[LDA] Ti₃Pt₂PdZn₂Al [Amm2, no. 38]: density of states within about 0.2 eV of the Fermi level = 0.631 states/eV per atom
[HISS] Mn3Ni [I4/mmm], (100) surface, 3.5 Å film (remark: doubtful): density of states within about 0.2 eV of the Fermi level = 0.273 states/eV per atom, spin polarisation near the Fermi level = -5.07 %
[LDA] Ti₂Ni₃Cu [P3̄m1, no. 164]: density of states within about 0.2 eV of the Fermi level = 0.854 states/eV per atom
[HSE12s] V2MnPd8, (100) film, about 13 Å thick (on the ordered crystal's own axes), with Au for the outermost Pd: density of states within about 0.2 eV of the Fermi level = 0.287 states/eV per atom, spin polarisation near the Fermi level = -3.60 %, largest spin moment on one atom = 4.588 μB